Computed values

crystal & space group & theory & remark & excess enthalpy over a mechanical mixture of Fm$\bar{3}$m Ba$_{6}$HfO$_{8}$ and Fm$\bar{3}$m Ca$_{6}$HfO$_{8}$ [meV atom⁻¹] \\
\hline
Ba2Ca4HfO8 & I4/mmm & DFT-r2SCAN & doubtful: the cell and its end members may not have kept one structure & 151.4 \\